DFT results

bulk GaAs (F-43m) in which 1.56% of the arsenic sites are occupied by nitrogen (impurity density 3.4×10²⁰ cm⁻³), periodic dopants in charge state q = 0, undoped lattice parameters from r2SCAN, w/o SOC / TASK on r2SCAN geometries (remark: not checked against measurements; the conduction band edge is ill-defined) / shift on doping of the lowest level into which the conduction band edge splits: -0.535 eV / spectral weight of the lowest level into which the conduction band edge splits: 42 % / shift on doping of the second-lowest level into which the conduction band edge splits: 0.188 eV / spectral weight of the second-lowest level into which the conduction band edge splits: 49 %
Si (Fd-3m) with Bi on 3.12% of the Si sites (1.5×10²¹ cm⁻³), periodic array of neutral dopants, at the undoped r2SCAN lattice, no spin-orbit coupling / LAK on r2SCAN geometries (remark: not checked against measurements) / shift on doping of the lowest level into which the conduction band edge splits: -0.177 eV / spectral weight of the lowest level into which the conduction band edge splits: 82 % / shift on doping of the second-lowest level into which the conduction band edge splits: 0.301 eV / spectral weight of the second-lowest level into which the conduction band edge splits: 14 %